* m-HfO2, (Si(Hf)–Sn(Hf)) defect complex, charge +1, spin 1/2, about C1 symmetry, nucleus: Si with 4 O at 1.64 to 1.67 Å, part of the defect, 2.84 Å from the atom with the most spin: DD-PBE0 on HSE06 geometries integrated spin magnetization in the atom's Voronoi volume -0.006 electrons